Calculated properties

Ti5LiO8(001) surface (No. 12) / r2SCAN / non-dissociative H2 adsorption energy with the r2SCAN functional -0.09 eV
Ga2Ni3GeSi3(0001) surface (No. 156), sites: 2 / RPA, on RPBE's structures / H adsorption energy (RPA) -0.18 eV / adsorption energy of CO in the random phase approximation -0.20 eV / E_ads(H) − E_ads(CO) (RPA) 0.01 eV
Os2HfSc(210) surface (No. 225) / r2SCAN / workfunction 3.94 eV
AlScEr (No. 139) / r2SCAN / mean atomic volume 24.8 Å³ per atom
β-AlLi5O4 / r2SCAN / volumetric mass density 2.27 g/cm3 / energy above the convex hull of competing phases 5 meV per atom / cohesive energy E_c 4.67 eV/atom; vs experiment: AlLi5O4 (phase not stated): density 2.22 g/cm³
BeSiN2 (No. 92) / r2SCAN / net magnetization 0.00 μB per atom
Re2Zr (No. 166) / r2SCAN / modulus of elasticity in shear 58 GPa / elastic modulus 163 GPa
CuNiY5LaGe4 (No. 13) / r2SCAN / formation energy from the elements -0.74 eV/atom
Sr2AlO3I (P4/nmm) / r2SCAN+rVV10 / net magnetization 0.00 μB per atom
Ta9S (No. 129) / r2SCAN / volumetric mass density 15.40 g/cm3 / energy above the convex hull of competing phases 22 meV per atom / cohesive energy E_c 7.66 eV/atom / total DOS at the Fermi energy 0.99 per eV per atom
V5B6(131) surface (No. 65) / r2SCAN / surface energy γ 3.22 J/m2
PdCs8I6(101) surface (No. 139) / r2SCAN+rVV10 / surface energy γ 0.22 J/m2
Sc2GeN2 (No. 129), NM calculation / r2SCAN / formation energy from the elements -1.47 eV/atom
CoBaN (No. 123) / r2SCAN / incompressibility 81 GPa
Bi3GeVMoO12(113) surface (No. 43) / r2SCAN / surface energy γ 0.42 J/m2
SnCaTeSe (No. 123) / r2SCAN+rVV10 / volumetric mass density 5.16 g/cm3 / energy above the convex hull of competing phases 98 meV per atom / cohesive energy E_c 3.92 eV/atom
Al2BeC2(11-20) surface (No. 160) / r2SCAN / ionization potential (IP) 5.00 eV
ZnBaSe2 (No. 62) / HSE06 / calculated VBM–CBM gap 2.45 eV
ThZn2Rb2SeS4 (No. 63), start: r²SCAN / GW (G0W0 from r2SCAN) / calculated VBM–CBM gap 2.89 eV
Zn2Mg5O7 (No. 59) / r2SCAN / modulus of elasticity in shear 112 GPa / elastic modulus 277 GPa
RhCaSi (No. 129) / r2SCAN / formation energy from the elements -0.89 eV/atom
Se4O7 (No. 4) / r2SCAN+rVV10 / mean atomic volume 15.1 Å³ per atom
Y2Zr2O7 (Fd-3m) / r2SCAN / volumetric mass density 5.43 g/cm3 / energy above the convex hull of competing phases 54 meV per atom / cohesive energy E_c 7.36 eV/atom
Cu2O(111) surface (No. 39) / r2SCAN+U (remark: may be polar) / surface energy γ 0.84 J/m2
Ti9Mg6N16 (No. 166) / HSE06 / calculated VBM–CBM gap 1.42 eV
Zn16S15(211) surface (No. 217) / r2SCAN (remark: perhaps lowered by a distortion) / surface energy γ 0.58 J/m2
Cs2Pb2O3 (Pnma) / HSE06 / mean atomic volume 29.3 Å³ per atom
Sn2SrN2 (No. 166) / r2SCAN+rVV10 / volumetric mass density 6.05 g/cm3 / energy above the convex hull of competing phases 119 meV per atom / cohesive energy E_c 4.03 eV/atom
Li14Zn12N13 (R3) / r2SCAN / mean atomic volume 9.5 Å³ per atom
PtPd2Sr2 (No. 71) / r2SCAN / mean atomic volume 23.1 Å³ per atom
BaY6ThON7 (P4/mmm) / r2SCAN+rVV10 / net magnetization 0.00 μB per atom
InNa4O(111) surface (No. 216) / r2SCAN (remark: perhaps lowered by a distortion) / surface energy γ 0.22 J/m2